Simulation summary

| Formula | Space group | Case | Functional | Remark | Energy of formation [eV/atom] |
|---|---|---|---|---|---|
| Cd₂MgZnSeTe₃ | Pmm2 | (2+2) SL | PET-OMat-S (machine-learned potential) | - | -0.61 |
| FeRuSiP | Pm | 1 + 1 superlattice | DFT (PBE) | doubtful: it includes the strain energy of another functional's geometry | -0.50 |
| Nb2MoWS2Se6 | Pm | 2 + 2 superlattice | DFT (PBE) | doubtful: it includes the strain energy of another functional's geometry | -0.79 |
| TlPbI3 | Cmcm | - | DFT (LDA) | doubtful: it includes the strain energy of another functional's geometry | -0.87 |